Calculated properties

* Sn4S7Se [#8], atomically thin sheet, thickness of 2 layers: HSE06@PBE (remark: doubtful) valence band maximum below the vacuum level 6.9 eV
* GaAl5Sb4As2 [#6]: DFT (PBEsol) (remark: doubtful: it includes the strain energy of another functional's geometry) formation energy -0.2 eV atom⁻¹
* Ti2NbN3 [#139], Sn_Nb, 1 in every 5 substituted: PBE+rVV10L (remark: doubtful: it includes the strain energy of another functional's geometry) substitution energy 5.1 eV
* ZrTiO4(100) [#51], t_film = 5.8 Å: DFT (PBEsol) E_surf 0.8 J m-2
* Si3Sn2Ge [#8]: PET-OMat-S (machine-learned potential) volume 26 Å³/atom
* InGa2Al2As5 [#8], Va_As (q = 0) (next to 1 Ga and 3 In), 30-atom host supercell: DFT (PBEsol) (remark: doubtful) cell spin magnetic moment 0.098 Bohr magnetons, largest single-site spin moment (m_max) 0.013 Bohr magnetons
* Sb4S3Se3 [#6]: PET-MAD-S 1.6+D3(BJ) (machine-learned potential) (remark: without LO-TO splitting) top zone-centre optical mode 317 1/cm
* perovskite YTiO3(001) [#62], t_film = 5.2 Å: DFT (PBEsol) (remark: doubtful: it includes the strain energy of another functional's geometry) E_surf 1.4 J m-2
* TaSiC2 [R3m]: MACE-MPA-0 (machine-learned potential) elastic constant C44 42.21 GPa
* PdPtTe2 [R3m], neutral Pd-on-Pt antisite, 28-atom cell: rev-vdW-DF2 average outward relaxation of the first-neighbor shell around the defect 0.002 angstrom, displacement d_max of the most displaced host atom 0.012 angstrom
* Co3NiSi2 [P21/m]: DFT-LDA formation energy -0.6 eV atom⁻¹
* HfSiC2 [P3m1], (11-20) surface, 10.1 Å film: DFT (r2SCAN) average nearest-neighbor distance 1.908 angstrom, slab thickness between the outermost nuclei 8.750 angstrom, minimum interatomic distance 1.780 angstrom